Computed values

Task: estimate the r²SCAN+rVV10 with HSE06 band edges result for NaI(100) (Fm-3m) on top of BeO(11-20) (P63mc).
Answer: valence band step from BeO to NaI 2.41 eV and conduction band step from BeO to NaI -2.71 eV

Task: estimate the r²SCAN+rVV10 with HSE06 band edges result for Pnma PbCl2(001) on Pnma BaSi2O5(100).
Answer: valence band step from BaSi2O5 to PbCl2 0.0465 eV and conduction band step from BaSi2O5 to PbCl2 -2.38 eV

Task: estimate the r²SCAN+rVV10 with HSE06 band edges result for Ho2O3(110) (Ia-3) on top of BN(110) (F-43m) (remark: 4f levels left out).
Answer: valence band step from BN to Ho2O3 -1.17 eV and conduction band step from BN to Ho2O3 -1.42 eV

Task: estimate the r²SCAN+rVV10 with HSE06 band edges result for Pb2OClF(111) (Cmme) on top of Ga2O3(100) (C2/m).
Answer: valence band step from Ga2O3 to Pb2OClF 1.26 eV and conduction band step from Ga2O3 to Pb2OClF 0.433 eV

Q: What does r²SCAN+rVV10 with HSE06 band edges give for NaI(100) (Fm-3m) on top of PbTe(100) (Fm-3m)?
A: The valence band step from PbTe to NaI is -1.77 eV and the conduction band step from PbTe to NaI is 2.31 eV.

Q: What does r²SCAN+rVV10 with HSE06 band edges give for BaF2(111) (Fm-3m) on top of ZnS(110) (F-43m)?
A: The valence band step from ZnS to BaF2 is -3.65 eV and the conduction band step from ZnS to BaF2 is 1.78 eV.

Task: estimate the r²SCAN+rVV10 with HSE06 band edges result for ScF3(110) (Pm-3m) on top of CeO2(110) (Fm-3m).
Answer: valence band step from CeO2 to ScF3 -1.90 eV and conduction band step from CeO2 to ScF3 3.41 eV

Task: estimate the r²SCAN+rVV10 with HSE06 band edges result for RbF(100) (Fm-3m) on top of SrTiO3(100) (Pm-3m), coincidence cell 2.
Answer: valence band step from SrTiO3 to RbF -2.34 eV and conduction band step from SrTiO3 to RbF 2.06 eV

Task: estimate the r²SCAN+rVV10 with HSE06 band edges result for InSe(0001) (P63/mmc) on top of K2PdCl4(100) (P4/mmm).
Answer: valence band step from K2PdCl4 to InSe 0.454 eV and conduction band step from K2PdCl4 to InSe -1.47 eV

Q: What does r²SCAN+rVV10 with HSE06 band edges give for MgTe(11-20) (P63mc) on top of Zn3Mo2O9(001) (P21/m)?
A: The valence band step from Zn3Mo2O9 to MgTe is 1.72 eV and the conduction band step from Zn3Mo2O9 to MgTe is 0.429 eV.

Task: estimate the r²SCAN+rVV10 with HSE06 band edges result for Fm-3m Li2Te(111) on P-3m1 CaI2(0001), fit 2.
Answer: valence band step from CaI2 to Li2Te 2.57 eV and conduction band step from CaI2 to Li2Te 1.21 eV

Q: What does r²SCAN+rVV10 with HSE06 band edges give for AgI(110) (F-43m) on top of Ag2SiS3(001) (P21/c), coincidence cell 2?
A: The valence band step from Ag2SiS3 to AgI is 0.261 eV and the conduction band step from Ag2SiS3 to AgI is 0.0291 eV.

Q: What does r²SCAN+rVV10 with HSE06 band edges give for Fm-3m CeO2(110) on F-43m AlP(110)?
A: The valence band step from AlP to CeO2 is -2.36 eV and the conduction band step from AlP to CeO2 is -1.14 eV.

Q: What does r²SCAN+rVV10 with HSE06 band edges give for La2O3(01-11) (P-3m1) on top of MgTe2O5(010) (Pbcn)?
A: The valence band step from MgTe2O5 to La2O3 is -1.12 eV and the conduction band step from MgTe2O5 to La2O3 is 0.879 eV.

Task: estimate the r²SCAN+rVV10 with HSE06 band edges result for Fm-3m NaF(100) on R-3m RbPrSe2(10-14), fit 2 (remark: 4f levels left out).
Answer: valence band step from RbPrSe2 to NaF -4.65 eV and conduction band step from RbPrSe2 to NaF 1.67 eV

Q: What does r²SCAN+rVV10 with HSE06 band edges give for Ge4As2Te7(0001) (R-3m) on top of MgB9N(10-11) (R-3m)?
A: The valence band step from MgB9N to Ge4As2Te7 is 0.944 eV.